{"compound": "BaAg2", "space_group": "#191", "method": "r²SCAN", "enthalpy of formation [eV/atom]": -0.30}
{"compound": "Ag3AuHg2O8", "space_group": "#2", "system": "-2% [100] uniaxial strain", "method": "GGA-PBEsol", "volume per atom [Å^3/atom]": 12.7}
{"compound": "TiGa7", "space_group": "Fm-3m", "system": "+0.5% biaxial strain in the (001) plane", "method": "r²SCAN", "volume per atom [Å^3/atom]": 16.7}
{"compound": "Hf3Zr2In3", "space_group": "#71", "system": "using the Hf3Ti2In3 cell parameters", "method": "MACE-MPA-0 (machine-learned potential)", "incompressibility [GPa]": 146}
{"compound": "Fe2CoPt2Ni3", "space_group": "#47", "system": "-1.5% [100] uniaxial strain", "method": "GGA-PBEsol", "total magnetic moment per atom [Bohr magnetons per atom]": 1.29}
{"compound": "Hf6SnBi2", "space_group": "P-62m", "method": "HSE", "density of electronic states g(E) within roughly 0.2 eV on either side of the Fermi level [states/eV per atom]": 0.279, "polycrystalline shear modulus in the Voigt-Reuss-Hill approximation [GPa]": 42.19, "E_Hill [GPa]": 113.0, "elastic stiffness coefficient c11 [GPa]": 176.3, "elastic stiffness coefficient c12 [GPa]": 111.0, "elastic stiffness coefficient c13 [GPa]": 79.94}
{"compound": "SrCd2Cl6", "space_group": "#12", "method": "PBEsol+D3(BJ)", "remark": "doubtful: it includes the strain energy of another functional's geometry", "enthalpy of formation [eV/atom]": -1.62}
{"compound": "TlCaSbBr6", "space_group": "P312", "method": "vdW-DF3-opt2", "enthalpy of formation [eV/atom]": -1.40}
{"compound": "Dy2S2Te", "space_group": "#139", "method": "GGA-PBEsol", "enthalpy of formation [eV/atom]": -1.57}
{"compound": "BaMnCO3F2", "space_group": "#176", "system": "FM", "method": "DFT-LDA", "remark": "doubtful: it includes the strain energy of another functional's geometry", "enthalpy of formation [eV/atom]": -2.60}
{"compound": "ZnAs2Te", "space_group": "R3m", "method": "PBE0", "theoretical minimum direct band gap [eV]": 1.816}
{"compound": "Hf2SnO", "space_group": "#43", "system": "2 GPa", "method": "GGA-PBEsol", "volume per atom [Å^3/atom]": 17.6}
{"compound": "Cr3RuAl4", "space_group": "#123", "method": "r²SCAN", "calculated density [g/cm^3]": 5.411, "avg. NN distance rNN [Å]": 2.602, "length of lattice vector a [Å]": 3.046, "c [Å]": 12.07, "Ru-site bond length averaged over the 8 nearest neighbours [Å]": 2.556}
{"compound": "SrTaNO2", "space_group": "Ima2", "observed": "SrTaNO2 (I4/mcm): band gap = 2.1 eV", "method": "evGW0@r²SCAN", "theoretical bandgap [eV]": 1.86}
{"compound": "NaLi3ZrSe2S2", "space_group": "#35", "method": "r²SCAN0+SOC", "theoretical minimum direct band gap [eV]": 4.998, "median photon energy of the optical transitions [eV]": 7.836}
{"compound": "BaLa2Ir", "space_group": "#166", "method": "AM05", "remark": "doubtful", "⟨vF⟩ [10⁵ m/s]": 2.931}
{"compound": "Ca2LaPt2PdCd3", "space_group": "#38", "method": "GGA-PBEsol", "volume per atom [Å^3/atom]": 22.0}
{"compound": "NaYSSe", "space_group": "#160", "method": "mBJ", "me* [m0]": 0.65}
{"compound": "ordered Zr0.25Hf0.75Si0.75Ge0.25", "space_group": "#6", "system": "using the ZrTi3Si3Ge cell parameters", "method": "r²SCAN", "avg. NN distance rNN [Å]": 2.505, "Hf-site bond length averaged over the 7 nearest neighbours [Å]": 2.690}
{"compound": "SnSbO4", "space_group": "#119", "method": "r²SCAN", "volume per atom [Å^3/atom]": 14.4}
{"compound": "TiV2AlC2", "space_group": "#194", "method": "r²SCAN", "theoretical bandgap [eV]": 0.00}
{"compound": "SrNiCl6", "space_group": "#148", "method": "GGA-PBEsol", "volume per atom [Å^3/atom]": 23.4}
{"compound": "LuScMn4C4", "space_group": "#22", "system": "biaxially strained by +2.4% in the (001) plane", "method": "HSE", "density of electronic states g(E) within roughly 0.2 eV on either side of the Fermi level [states/eV per atom]": 0.309, "strain energy [meV/atom]": 14.68, "mean biaxial stress (tension positive) [GPa]": 9.118}
{"compound": "ScPt2Al", "space_group": "#225", "method": "PET-OMAD-S (machine-learned potential)", "enthalpy of formation [eV/atom]": -1.11}
{"compound": "Mn4Fe2PbGa", "space_group": "#115", "method": "GGA-PBEsol", "remark": "not the ground state; doubtful: the cells may be in different spin or electronic states, so their differences needn't come from the stated change", "enthalpy of formation [eV/atom]": 0.23}
{"compound": "Cs4IrS4", "space_group": "#12", "system": "+3% [100] uniaxial strain", "method": "r²SCAN+D3(BJ)", "remark": "not the ground state", "maximum local spin moment [Bohr magnetons]": 1.371, "strain energy [meV/atom]": 1.340, "uniaxial stress (tension positive) [GPa]": 0.411}
{"compound": "ScV2", "space_group": "#191", "system": "biaxially strained by +3% in the (0001) plane", "method": "WC", "density of electronic states g(E) within roughly 0.2 eV on either side of the Fermi level [states/eV per atom]": 1.067, "⟨vF⟩ [10⁵ m/s]": 2.611}
{"compound": "Ti2Co5NiAl4", "space_group": "#139", "method": "r²SCAN", "incompressibility [GPa]": 192}
{"compound": "Pd2NiSn4", "space_group": "#166", "method": "HISS", "volume per atom [Å^3/atom]": 19.9}
{"compound": "Ba4Pd", "space_group": "#221", "method": "MACE-MPA-0 (machine-learned potential)", "remark": "without LO-TO splitting", "ω_max(Γ) [cm-1]": 93}
{"compound": "FeCo2Ni2", "space_group": "#160", "system": "biaxially strained by +0.75% in the (0001) plane", "method": "PBEsol+DMFT", "largest screened d-shell local moment in the paramagnetic phase [Bohr magnetons]": 1.609, "max. d-shell μ_inst [Bohr magnetons]": 2.303, "quasiparticle mass enhancement factor m*/mb": 2.499}
{"compound": "Pt10FeNi", "space_group": "#10", "method": "r²SCAN", "remark": "not the ground state", "spin polarisation near the Fermi level [%]": -16.43}